We ran r2SCAN+SOC on AuTa5 in Cmmm, no. 65 and found that its computed energy band gap is 0.00 eV.

We ran hybrid DFT (HSE06) on a (0001) film of Al (about 14 Å thick, with In for the outermost Al) and found that its computed energy band gap is 0.00 eV.

We ran HISS on the (110) Pd5Sc4Y surface in P4/mmm, no. 123 (thickness t = 7.0 Å) and found that its computed energy band gap is 0.00 eV.

When Sr2TeBr2 in P-3m1, no. 164 is calculated with hybrid DFT (HSE06), the computed energy band gap is 3.73 eV.

When the (11-20) surface of AuCuGa2O4 in P-6m2 (6.0 Å film) is calculated with HISS+SOC, the computed energy band gap is 1.97 eV.

When a (10-10)-oriented film of SnAuSc (thickness t ≈ 8 Å (ordered-cell indices)) is calculated with DFT (r2SCAN), the computed energy band gap is 0.00 eV.

When the (100) GaAg2CaS4 surface in I-42m, no. 121 (thickness t = 10.2 Å) is calculated with hybrid DFT (HSE06), the computed energy band gap is 0.00 eV.

When Ga3Pt2 in C2/m, no. 12 is calculated with hybrid DFT (HSE06), the computed energy band gap is 0.00 eV.

When Nb4TeSe3S4 in Pm is calculated with HSE06+D3(BJ), the computed energy band gap is 0.00 eV.

When the (100) AgKSe surface in P4/nmm, no. 129 (thickness t = 17.8 Å) is calculated with hybrid DFT (HSE06), the computed energy band gap is 1.34 eV.

We ran v2-sregTM on the (010) PdZrGe surface in P21/m, no. 11 (thickness t = 3.9 Å) and found that its computed energy band gap is 0.18 eV.

We ran mBEEF on NaLiTa2S4 in P-3m1 and found that its computed energy band gap is 0.90 eV.